First-principles data

Within r2SCAN meta-GGA, Cd2SeS [Pmn21] (remark: doubtful) is found to have a directional harmonic mean hole mass ⟨1/m_h*⟩⁻¹ of 0.302 m₀.

rhombohedral CoVSi4 [R-3m] was studied in DFT (PBEsol), where its V/N equals 13.6 Å³/atom.

tetragonal Pb4SnSe5 [I4/mmm] (+0.8% isotropic strain within the (001) plane) was studied in GFN1-xTB (tight binding), where its V/N equals 25.6 Å³/atom.

Within HSEsol, an atomically thin sheet of BiSbSeTe2 (remark: doubtful) is found to have an electron affinity (EA) of 4.63 eV.

orthorhombic HfSiO4 [Imm2] was studied in DFT (PBEsol) (remark: doubtful), where its directional harmonic mean hole mass ⟨1/m_h*⟩⁻¹ equals 2.373 m₀.

Within SevenNet-0 (machine-learned potential), cubic LuHgSn [F-43m] is found to have a G_H of 3.71 GPa, a VRH Young's modulus of 10.93 GPa, a c11 of 67.46 GPa, a c12 of 64.40 GPa, a c44 of 6.61 GPa and a ν (Hill average) of 0.472.

orthorhombic LaThW2B8 [Amm2] (-0.75% isotropic strain within the (001) plane) was studied in r2SCAN+D3(BJ)-ATM+SOC, where its V/N equals 11.2 Å³/atom.

Within DFT (PBEsol), rhombohedral CoPt2Ni [R-3m] is found to have a ρλ product along [001] of 10.90 10⁻¹⁶ Ω m².

Within rVV10, Sn2BiTaO6 [Pmm2] is found to have a m_e* of 0.59 m₀.

Within MS2, orthorhombic ScPb2NbO6 [Pmm2] (remark: doubtful) is found to have a directional harmonic mean hole mass ⟨1/m_h*⟩⁻¹ of 0.538 m₀.

Within DFT (PBEsol), hexagonal TiCo6Ge6 [P6/mmm] is found to have a cell parameter a of 4.953 Å, a c-axis lattice parameter of 7.627 Å, a density of 8.578 g/cm3 and a nearest-neighbor distance averaged over all atoms of 2.416 Å.

Within DFT (PBE), tetragonal La2NiSiO6 [P4/mmm] is found to have a V/N of 11.2 Å³/atom.

Within PET-MAD-S 1.6 (machine-learned potential), monoclinic PdCdP4 [Pc] (remark: without LO-TO splitting) is found to have a highest-frequency Γ mode without LO–TO splitting of 456 cm^-1.

Within DFT (PBEsol), monoclinic Sn3HfO8 [P2] is found to have a density of 7.644 g/cm3, a nearest-neighbor distance averaged over all atoms of 2.037 Å, a cell parameter a of 4.808 Å, a unit-cell parameter b of 5.728 Å, a c-axis lattice parameter of 5.227 Å and a β angle of the conventional unit cell of 90.76 degrees.

hexagonal Ru3Co [P-6m2] (-1% isotropic strain within the (0001) plane) was studied in DFT (PBEsol), where its cell parameter a equals 2.633 Å, its c-axis lattice parameter equals 8.283 Å, its density equals 12.09 g/cm3, its nearest-neighbor distance averaged over all atoms equals 2.545 Å and its largest Co–ligand distance in the first coordination shell equals 2.633 Å.

orthorhombic TiHfO4 [Pnc2] was studied in HSEsol, where its theoretical min. direct gap equals 4.804 eV.